Computed values

| Crystal | Symmetry | Theory | Result |
|---|---|---|---|
| trigonal AgAl<sub>5</sub> | P-3m1, trigonal | MS-PBEl | density of states N(E) averaged over approximately E<sub>F</sub> ± 0.2 eV 0.402 states/eV per atom |
| Ti2Rh2ZnGa | C2/m | r²SCAN | reflectance R at λ = 589 nm 52.68 %; extinction coefficient at 589 nm 3.026; refractive index at 193 nm 1.233; extinction coefficient at 193 nm 2.146 |